First-principles data

* amorphous In-Ga-Zn oxide (In:Ga:Zn = 1:1:2), O atom (neighbours Ga at 1.82 Å (which has 3 O), Zn at 1.87 Å (4 O), Zn at 1.95 Å (4 O); 3.23 Å from the defect) at an O vacancy with one H 3.4 Å away (charge 0; as H on metal; the missing O was bonded to 1 Ga and 3 Zn; the metals nearest to the vacant site are Zn at 1.8 Å, Ga at 1.8 Å, Zn at 2.9 Å, Zn at 3.4 Å and Zn at 3.4 Å): r2SCAN (remark: not checked against measurements; a learned potential made the glass; this form is never the stable one in HSE06) isotropic ¹⁷O hyperfine coupling -46.6 MHz, principal ¹⁷O hyperfine value (smallest in size) -28.0 MHz, principal ¹⁷O hyperfine value (middle in size) -28.8 MHz, principal ¹⁷O hyperfine value (largest in size) -83.1 MHz
* amorphous InGaZnO4 quenched at 3 K/ps, O atom (neighbours Ga at 1.85 Å (which has 2 O), Zn at 2.00 Å (4 O), In at 2.20 Å (6 O), In at 2.36 Å (6 O); 3.06 Å from the defect) at an O vacancy holding one H (charge 0; as H on metal; the missing O was bonded to 2 In and 1 Ga; nearest metals Ga at 1.7 Å, In at 2.0 Å, In at 2.4 Å, Ga at 3.3 Å and Zn at 3.4 Å): r2SCAN (remark: not checked against measurements; a learned potential made the glass; it may ionize in a larger cell; this form is never the stable one in HSE06) isotropic ¹⁷O hyperfine coupling -49.7 MHz, principal ¹⁷O hyperfine value (smallest in size) -40.0 MHz, principal ¹⁷O hyperfine value (middle in size) -40.3 MHz, principal ¹⁷O hyperfine value (largest in size) -68.6 MHz